compound, symmetry, system, method, result, experiment
RuGe, P6/mmm, -, HSE06 hybrid DFT, frequency of the lowest Γ-point optical mode (negative values denote imaginary frequencies) -177.8 1/cm, -
zincblende aluminum monophosphide, No. 216, -0.8% biaxial strain in the (111) plane, HSE06 hybrid DFT, computed band gap E_g 2.28 eV, unstrained AlP (F-43m): band gap = 2.43 eV
SrSc2HfO6, P-3m1, -, r2SCAN meta-GGA, bulk modulus B_0 154 GPa, -
ordered CuIn0.5Ga0.5Se0.5S1.5, No. 8, -, r2SCAN meta-GGA, direction-averaged hole mass m_h (harmonic mean) 0.303 mₑ; Γ-point frequency of the computational cell's topmost phonon branch 347.4 1/cm; Cu2InGaS4–Cu2InGaSe4 mixing energy (I-42m endmembers as reference) 3.751 meV atom⁻¹, -